Simulation summary

crystal	space group	theory	result
cubic Pd6Bi2P	Fm-3m, no. 225	r²SCAN	total DOS at the Fermi energy calculated with SOC 0.30 per eV per atom
orthorhombic La2Pt3Ga2	Cmcm, no. 63	r²SCAN	reflectivity at 450 nm 46 %; reflectivity at 550 nm 41 %; reflectivity at 633 nm 50 %; reflectivity at 650 nm 50 %
LiClO4·H2O	C2/c	r²SCAN	number of electrons in occupied 1s states per H atom 0.4; occupied H 1s band centre relative to the VBM -6.32 eV; number of electrons in occupied 3p states per Cl atom 1.4; occupied Cl 3p band centre relative to the VBM -7.24 eV; number of electrons in occupied 2p states per O atom 4.8; occupied O 2p band centre relative to the VBM -2.80 eV
rhombohedral Ti3W(PO4)6	R3, no. 146	r²SCAN	shear modulus of elasticity 43.4 GPa; elastic modulus (E) 106 GPa; negative ratio of transverse to axial strain 0.22; density 3.25 g/cm³; hydrostatic bulk modulus 61.1 GPa; universal anisotropy index (5G_V/GR + KV/KR − 6) 1.5
SrRuIrSn2	P4/nmm	r²SCAN	average Sr Bader charge 1.43 e; average Ru Bader charge -0.74 e; average Ir Bader charge -1.43 e; average Sn Bader charge 0.38 e
orthorhombic Mg5Pd	Cmmm, no. 65	r²SCAN	interband part of Im ε(ω) at a photon energy of 3 eV 5.6; interband part of Im ε(ω) at a photon energy of 5 eV 2.5
monoclinic GaRh3O6	P2/m, no. 10	r²SCAN	density of states at the Fermi energy 0.20 per eV per atom
triclinic C14H14Cu2I2N4	P-1, no. 2	r2SCAN+rVV10	bulk modulus K 16 GPa